DFT results

[SG4] orthorhombic SrCuO2, germanium substituting for copper, on 1 of 8 sublattice sites: DOS within ~0.4 eV of EF = 0.198 states/eV per atom
[r2SCAN-L] Mo4SSe6Te in P3m1, no. 156, neutral native selenium interstitial, 48-site supercell (remark: doubtful: the cells may differ in a second way, such as a distortion that only some of them made, so their differences needn't come from the stated change): calculated energy separation between the highest filled and lowest empty states = 0.124 eV
[DFT-HSE06] MgPd2Ga(1 1 0) surface in Fm-3m, no. 225, 8.7 Å thick film (remark: doubtful: it includes the strain energy of another functional's geometry): surface formation energy = 1.05 J m⁻²
[DFT-HSE06] Hf2IrPd(0 1 0) surface in Cmcm, no. 63, 9.6 Å thick film: DOS within ~0.2 eV of EF = 0.582 states/eV per atom
[AM05] WMo(0 1 0) surface in Amm2, no. 38, 8.9 Å thick film (remark: doubtful: it includes the strain energy of another functional's geometry): surface formation energy = 3.52 J m⁻²
[HSE12] YScGe2(0 1 0) surface in Pmc21, no. 26, 16.7 Å thick film: DOS within ~0.2 eV of EF = 0.387 states/eV per atom
[DFT-r2SCAN] MgRhSb in F-43m: mean atomic volume = 19.9 A^3/atom
[DFT (LDA)] Au3CuIn in P21/c, (001) surface, 8.3 Å film: DOS within ~0.2 eV of EF = 0.364 states/eV per atom